Calculated properties

Compound  Space group  Theory  Result
InGa<sub>2</sub>Sn  Pmmn, #59  r2SCAN  Drude plasma energy ħΩ_p 8.65 eV; Fermi velocity v<sub>F</sub> (rms) 12.4 ×10⁵ m/s; ρλ 8.63 ×10⁻¹⁶ Ω m²; ω<sub>p</sub>,min 7.66 eV; ω<sub>p</sub>,max 9.82 eV; ρ<sub>0λ</sub> along the best axis 6.77 ×10⁻¹⁶ Ω m²
CaHfO3  Imma  r2SCAN  magnitude of the Hf quadrupole coupling constant 576 MHz; highest-frequency Hf NQR line 123 MHz